When the gas-phase reaction cyclo[C(CH3)CH2CH2CH2CH] → cyclo[C(CH3)CH2CH2CHCH] + H is calculated with r²SCAN-D4//PBE0-D3(BJ) (remark: not checked against measurements), the reaction enthalpy at 298 K is 321.5 kJ/mol.
We ran LAK on r²SCAN geometries on an O atom (bonded to 2 Ga and 1 Zn; 3.99 Å from the defect) at interstitial H (charge +1; as a hydroxyl; nearest metals Zn at 2.4 Å, Zn at 2.5 Å, Ga at 2.6 Å, In at 2.8 Å and Zn at 2.8 Å) in a-InGaZnO$_4$ (cooling rate 270 K/ps) (remark: such values missed their lab check; a learned potential made the glass; includes a lasting rearrangement of the glass) and found that its quadrupole coupling C_Q of ¹⁷O is 4.90 MHz.
When the reaction O-SiMe3* + ZrCp(NMe2)3 → O-Zr(C5H5)(NMe2)2* + SiMe3(NMe2) (inhibitor's displacement; following O-H* + SiMe3(NMe2) → O-SiMe3* + HNMe2; the grafted Si is bonded to one O of the surface) on low-cristobalite SiO$_2$(101) with 4.9 single silanol groups per square nanometre (1.63 nm² supercell) is calculated with rev-vdW-DF2//r²SCAN+rVV10 (remark: not checked against measurements), the adsorption energy before reaction (negative if bound) is -1.04 eV, the reaction energy (from the separated reactants to the separated products) is -0.63 eV, the reaction energy (from the separated reactants to the separated products, at the best site found) is -0.75 eV and the reaction energy (from the separated reactants to the adsorbed products, before desorption) is 0.45 eV.
We ran r2SCAN on an O atom (bonded to 2 In, 1 Ga and 1 Zn; 2.55 Å from the defect) at an O vacancy holding two H (charge +2; as one H on metal and a hydroxyl; the missing O was bonded to 2 Ga and 1 Zn; nearest metals Ga at 1.8 Å, Ga at 1.9 Å, Zn at 2.1 Å, Ga at 2.5 Å and Ga at 3.7 Å) in amorphous oxide with a metal composition of In:Ga:Zn = 2:1:1 (remark: such values missed their lab check; a learned potential made the glass) and found that its quadrupole coupling C_Q of ¹⁷O is 4.13 MHz and its field-gradient asymmetry η is 0.59.
We ran transition-state theory on rev-vdW-DF2//r²SCAN+rVV10 on the reaction C5H7O2* + H2 → Hacac + H* at a full inhibitor layer of acetylacetone (enol) (bound by Hacac → C5H7O2* + ½ H2; 2.7 per nm²) on clean W(110) (lateral cell area 1.48 nm², under 10 Pa of gas) (remark: r2SCAN+rVV10 missed its lab check on layers' densities and losses; the loss may only thin the layer) and found that its log10 of the net rate per site in s⁻¹, ignoring competing reactions (150 °C) is -17.8, its log10 of the net rate per site in s⁻¹, ignoring competing reactions (250 °C) is -11.0, its log10 of the net rate per site in s⁻¹, ignoring competing reactions (350 °C) is -7.6 and its log10 of the net rate per site in s⁻¹, ignoring competing reactions (450 °C) is -5.3.
We ran r²SCAN-D4//ωB97X-D3(BJ) on an intermediate of the gas-phase ligand exchange CoCl2 + BH3 → CoHCl + BH2Cl (quartet, with both the old and the new bonds) (remark: not checked against measurements) and found that its enthalpy at 298 K relative to the separated reactants is -127.0 kJ/mol.
We ran r²SCAN+rVV10 on the reaction SnCl4(g) → SnCl3* + Cl* (dissociative adsorption) at two top atoms that surface each other across a trough (bare Si and bare Si) on H-terminated Si(110) except at the reaction site (1.25 nm² supercell) and found that its length of the new Sn-Si bond in the product is 2.63 Å and its length of the new Cl-Si bond in the product is 2.09 Å.
When wurtzite AlN co-doped with Mg (25% of cation sites) and Ti (25% of cation sites) (0 GPa, one Al$_{24}$Mg$_{12}$Ti$_{12}$N$_{48}$ quasirandom supercell, spatially uniform +P to −P switching through P6_3/mmc) is calculated with HSE06 on r²SCAN+rVV10 geometries (remark: not checked against measurements; probably an upper bound), the switching barrier is 47.4 meV per formula unit.
When the reaction [C6H5O]* + MoO2Cl2 → Cl* + [C6H5O]MoO2Cl* at a full inhibitor layer of phenol (bound by phenol → C6H5O* + ½ H2; 2.6 per nm²) on bare Mo(110) (1.54 nm² cell, gas at 10 Pa) is calculated with transition-state theory on optB88-vdW//r²SCAN+rVV10 (remark: not checked against measurements; from a constrained structure, not a true saddle; the top may be a constrained point on the way into the layer; with estimated vibrations), the log10 of the rate constant of the reaction from the adsorbed state in s⁻¹ (400 °C) is 5.4.
We ran r2SCAN on C on N's site next to O on N's site in beta-Si3N4 (P63/m) (charge 0, Cs symmetry, atom: the defect's C, with 3 Si as neighbours) and found that its single-atom (Einstein) wavenumber (stiffest axis, with all other atoms held) is 1088 cm-1, its single-atom (Einstein) wavenumber (middle axis, with all other atoms held) is 952 cm-1 and its single-atom (Einstein) wavenumber (softest axis, with all other atoms held) is 400 cm-1.
We ran PBEsol on Mn at the (10-13)[1-210] symmetric tilt grain boundary in hcp Ru (substituting for Ru, 1.5 solute atoms per nm²) and found that its magnetic moment of the Mn solute is 2.26 μB.
When the solution-phase equilibrium [Ga(C$_6$H$_6$O$_7$)(H$_2$O)$_4$]⁺ ⇄ [Ga(C$_6$H$_5$O$_7$)(H$_2$O)$_3$] + H⁺ + H$_2$O (solvent: water) (ligand, in any protonation state: citrate) is calculated with ωB97M-V/SMD//B3LYP-D4 with no outer waters and a literature proton hydration energy (remark: this method missed its lab check; the method's mean absolute error on like measurements is 4.1 log units), the pKa at 25 °C is -2.7 and the standard Gibbs energy of reaction at 25 °C is -15.7 kJ/mol.
We ran r²SCAN-D4/SMD//B3LYP-D4 with no outer waters on the aqueous conversion of [TiO(CHO2)(OH)(H2O)3] (distorted octahedral, singlet, ligand bound by 1 carboxyl O) to [Ti(CH2O2)(OH)4] (trigonal bipyramidal, singlet, ligand bound by 1 carboxyl O, protonated at carboxyl O) (balanced by liquid water; ligand, in any protonation state: formate) (remark: not checked against measurements) and found that its standard Gibbs energy change at 25 °C is -1.6 kJ/mol.
When single Ni atom on freestanding pristine monolayer 1T-ZrS$_2$ is calculated with rev-vdW-DF2 on r²SCAN+rVV10 geometries (remark: the same calculation in r2SCAN+rVV10 missed its lab check), the binding energy (at its deepest site, against the free atom, positive if bound) is 4.71 eV and the energy relative to the free atom (at the transition state for passing through) is -2.41 eV.
When a C atom (bonded to 3 H and N; one of 2 alike) of intact adsorbed SiMe3(NMe2) on pristine AlN(10$\bar{1}$0) (coverage 1.08 × 10¹⁴ cm⁻²) is calculated with r²SCAN ΔSCF on r²SCAN+rVV10 geometries (remark: its lab check passed, but had no case like this; at best metastable, as a reacted form is lower), the core-level C 1s binding energy (from the vacuum level of the adsorbate-free surface, calibrated to one measured line) is 290.95 eV.
We ran scalar-relativistic LDA on an isolated pair of neutral F and Ta atoms (lowest electronic state found, head-on collision, by centre-of-mass energy) (remark: not checked against measurements; lacks spin-orbit coupling, which matters here) and found that its distance of closest approach (at 1 eV) is 1.341 Å, its distance of closest approach (at 3 eV) is 1.309 Å, its distance of closest approach (at 10 eV) is 1.226 Å, its distance of closest approach (at 30 eV) is 1.088 Å and its distance of closest approach (at 100 eV) is 0.883 Å.